Simulation summary

At the r²SCAN level, Sn substituting for As (SnAs) in tetragonal Cu$_3$AsS$_4$ (1 out of 4) shows an a-axis lattice constant of 5.280 Å, a unit-cell edge length c of 10.56 Å, an average bond length at the dopant site (4 nearest neighbors) of 2.413 Å and a relative change in volume per atom of 1.550 %.
According to HSE, a neutral Ru vacancy (VRu) in RuIr$_3$Co$_3$ in P6$_3$/m (28-atom simulation cell) (remark: doubtful) has a total magnetic moment per cell of 35.93 Bohr magnetons.
In the lab, undoped LiNbO3 (R3c) shows an optical gap of 3.8 eV (single crystal, approximate, absorption edge at 330 nm). At the r²SCAN-L level, Ga substituting for Nb (GaNb) in ferroelectric LiNbO$_3$ (1 out of 8) shows a computed width of the largest electronic gap close to E$_F$ of 2.717 eV and a computed HOMO-LUMO energy gap ΔE$_{HL}$ of 0.574 eV.
At the HSE level, the (11-20) surface of NaAcTe2 in R-3m (7.1 Å film) shows a conduction band minimum below the vacuum level of 2.68 eV.
According to r²SCAN, the (10-11) surface of SrMn2F6 in P-31m (3.5 Å film) (remark: doubtful: the result may have an error that comes from the set-up or the analysis) has a largest local spin magnetic moment μ$_{spin}$ of 4.304 Bohr magnetons.
According to OFR2, In substituting for Ga (InGa) (site 1 of 2) in Cu$_{11}$Ga$_3$ in Pm (1 out of 6) (remark: doubtful: it includes the strain energy of another functional's geometry) has a substitution energy E$_{sub}$ of 0.60 eV.
According to HISS, a neutral Te interstitial in MnTe2 in Cmcm (24-atom cell) has a total magnetic moment per cell of 0.615 Bohr magnetons and a largest local spin magnetic moment μ$_{spin}$ of 4.371 Bohr magnetons.
According to r²SCAN, Ca$_2$AlCrF$_{10}$ in P$\bar{1}$ has a magnetic moment of 0.21 μB per atom.